Simulation summary

| Compound | Space group | System | Theory | Remark | Result |
|---|---|---|---|---|---|
| ordered Cd0.8Zn0.2S0.2Te0.8 | R3m | ε_biax = -1.5% in the (11-20) plane | Stillinger-Weber (force field) | - | wavenumber of the lowest-lying optical phonon at the Brillouin zone centre (negative if imaginary) 32.04 1/cm |
| ZnIn2GeN4 | I-42m | - | r2SCAN+rVV10+SOC | - | formation energy from the elements -0.2 eV/atom |
| Ca2CuZn3 | R-3m | - | r2SCAN | - | e-ph resistivity at 300 K (I ∥ ab) 15.27 μΩ·cm; phonon resistivity ρ_ph parallel to c at T = 300 K 18.70 μΩ·cm; electron-phonon mass enhancement parameter λ 0.443; 300 K electron mean free path 7.493 nm |
| CsAgAlF6 | C2 | - | SevenNet-l3i5 (machine-learned potential) | doubtful | wavenumber of the lowest-lying optical phonon at the Brillouin zone centre (negative if imaginary) 42.05 1/cm |